reaction Ru(Me-amd)2(CO)2* → Ru(CH3NC(CH3)NCH2)(Me-amd)(CO)2* + H* on Ru(0001) precovered with 7.5 O per nm², 1.59 nm² cell, Me-amd: N,N'-dimethylacetamidinate
functional: RPBE//rev-vdW-DF2
ETS relative to the gas-phase reactant: 1.42 eV

a shorted capacitor of polar (Pca21) HfO2 (001) between W(110) electrodes, 8 cation planes thick, bcc W strained to fit the film, abrupt single-domain model, polarization counted from cubic fluorite, with 1/2 N added for each outermost cation at its top interface, polarized away from the top interface
functional: r2SCAN+rVV10
remark: not checked against measurements; includes any change in the interface's reconstruction
nitrogen addition energy measured from the stoichiometric interface, with an uncorrected N₂ reference at 0 K: -2.26 eV per N added

amorphous Ga-Zn-O with Ga:Zn = 1:1, Ga atom (bonded to 5 O; to 4 O without the defect; 2.55 Å from the defect) at interstitial H (charge -1; as a hydroxyl; nearest metals Zn at 2.4 Å, Zn at 2.5 Å, Ga at 2.6 Å, Ga at 2.8 Å and Zn at 3.0 Å)
functional: r²SCAN
remark: such values missed their lab check; a learned potential made the glass; metals trap two of the electrons; includes a lasting rearrangement of the glass
NQCC C_Q for Ga-71: 25.2 MHz
ηQ: 0.36

the reaction Hf(NH3)F4* → Hf(NH2)F4* + H* on Hf/N-terminated HfN(100)
functional: rev-vdW-DF2
remark: this method puts whole depositions too far uphill
surface reaction energy ΔE, each adsorbate in its own cell: -1.36 eV

amorphous In-Zn-O with In:Zn = 2:1, O atom (bonded to 3 In at 2.09 to 2.12 Å), pristine, quenched model 7
functional: HSE06 on r2SCAN geometries
remark: such values missed their lab check; a learned potential made the glass
C_Q(¹⁷O): 6.00 MHz

CH3C(O)2CHC(CH3)O adsorbed on Ir(100)
functional: RPBE//rev-vdW-DF2
remark: the same calculation in rev-vdW-DF2 missed its lab check
formation energy relative to CH₄(g), H₂O(g) and H₂(g): 7.28 eV

Al₂O₃-covered, cation-terminated In₀.₅Ga₀.₅As(001), Ga dangling bond (backed by two As and one O) with added F (charge 0; at the interface; nearest its centre are F at 0.9 Å, Ga at 0.9 Å and O at 2.4 Å) in a stack
functional: PBEsol on HSE06 geometries
remark: atoms' shifts narrowly missed their lab check; one small model of the interface; the alloy is an ordered stand-in
initial-state contribution to the defect-induced In 3d binding-energy shift of an atom 4.1 Å from the defect's center: -0.02 eV
initial-state contribution to the defect-induced O 1s binding-energy shift of an atom 4.1 Å from the defect's center: -0.07 eV
initial-state contribution to the defect-induced O 1s binding-energy shift of an atom 4.5 Å from the defect's center: -0.06 eV
initial-state contribution to the defect-induced In 3d binding-energy shift of an atom 4.6 Å from the defect's center: 0.04 eV
initial-state contribution to the defect-induced Al 2p binding-energy shift of an atom 4.6 Å from the defect's center: -0.21 eV
initial-state contribution to the defect-induced Ga 2p binding-energy shift of an atom 4.7 Å from the defect's center: 0.09 eV

rutile SnO2 (P42/mnm), Bi on Sn's site, charge 0, spin 1/2, about D2h symmetry, nucleus: Sn with 6 O at 2.06 to 2.07 Å, 4.75 Å from the atom with the most spin, mean of 4 alike
functional: HSE06
remark: the isotropic part lacks core polarization
smallest-magnitude principal value of the ¹¹⁹Sn hyperfine tensor: -35.7 MHz
A(¹¹⁹Sn) principal value (middle in magnitude): -35.8 MHz
largest-magnitude principal value of the ¹¹⁹Sn hyperfine tensor: -36.3 MHz

Ti segregated at the Σ5 (210)[001] symmetric tilt grain boundary in fcc Al, replacing Al at the most open boundary site, coverage of one solute atom per 0.89 nm²
functional: r²SCAN
remark: this method missed its lab check; may depend on the cell's size
solute segregation energy, referenced to a substitutional site in bulk Al (negative values favour segregation): 0.20 eV

decomposition of surface-bound SiBr to Br* and Si* on Si-terminated Mo₅Si₃ (110)
functional: harmonic transition-state theory on rev-vdW-DF2
remark: this method missed its lab check on barriers
base-10 logarithm of the forward reaction rate constant in s⁻¹ at 200 °C: 4.7
base-10 logarithm of the forward reaction rate constant in s⁻¹ at 300 °C: 6.1
base-10 logarithm of the forward reaction rate constant in s⁻¹ at 400 °C: 7.1
base-10 logarithm of the per-site reverse rate constant in s⁻¹ at 300 °C and unit coverages: 3.9

GaN, phosphorus replacing nitrogen paired with beryllium replacing gallium (P_{N}–Be_{Ga}), C1 geometry, q = +1
functional: HSE06 at r2SCAN's lattice
average Be–N bond length over 3 bonds to the defect Be: 1.696 angstrom

hydroxylated (101) face of α-cristobalite SiO₂ with 4.9 OH nm⁻² present as single silanols, band of the Si-O stretch of OH bonded to Si (mixed with the bend of OH bonded to Si; motion of the slab's own bonds; 5 modes per cell) at the reacting site before the step Y-O-H* + HfCl4 → Y-O-HfCl3* + HCl (earlier: YCp3 binds at O-H and loses Cp as CpH, then H2O replaces the grafted group's Cp with OH, releasing CpH (twice)), in-plane cell area of 1.6 nm²
functional: GGA-PBEsol
remark: not checked against measurements; one OH had gained or lost an atom beforehand, which the equation doesn't show; rough, from few k-points
integrated IR absorption intensity per cell, summed over both in-plane polarisations: 740 km/mol

amorphous Si₂N₂O with NH₂, OH and NH surface densities of 1.7, 3.4 and 3.4 nm⁻², respectively, etch step (*O)Si(OH)3 + H2O(g) → *OH + Si(OH)4(g) (H2O breaking the last Si-O back bond; once the site has reacted with 2 H2O), Si center with Si-O distances of 1.62, 1.63, 1.63 and 1.68 Å before reaction, 1.68 Å bond cleaved, 1.18 nm² simulation cell
functional: RPBE//r2SCAN+rVV10
remark: not checked against measurements; one patch of a glass that a learned potential made; one site of one small amorphous model; the surface is metastable, as it has a lower form
energy change on adsorption of the intact reactant (negative if bound): -0.12 eV

hydroxylated anatase TiO₂(001) slab with 4.7 terminally bound OH per nm² of surface, intact adsorbed trisilylamine, 0.78 nm⁻² coverage
functional: r2SCAN on r2SCAN+rVV10 geometries
remark: the real surface's full reconstruction is left out
vacuum level (VL) shift due to the adsorbate, referenced to the adsorbate-free surface: -0.27 eV

Ta (Im-3m), Mg_Ta at a ⟨100⟩-type edge dislocation, dislocation with b = ⟨100⟩ lying along ⟨011⟩ in the (011) slip plane, defect–image distance 9.3 Å along the line
functional: r2SCAN on PBEsol geometries
remark: this method missed its lab check
Eb to the dislocation, positive if attractive: 0.64 eV

gaseous C5Me5H, name: pentamethylcyclopentadiene
functional: binary-encounter-Bethe (BEB) theory on G0W0 levels//ωB97X-D3(BJ)
remark: not checked against measurements
total electron-impact ionization cross section Q_ion(8 eV): 0.117 Å²
total electron-impact ionization cross section Q_ion(10 eV): 0.661 Å²
total electron-impact ionization cross section Q_ion(12 eV): 1.58 Å²
total electron-impact ionization cross section Q_ion(15 eV): 4.17 Å²
total electron-impact ionization cross section Q_ion(20 eV): 10.4 Å²
total electron-impact ionization cross section Q_ion(30 eV): 19.3 Å²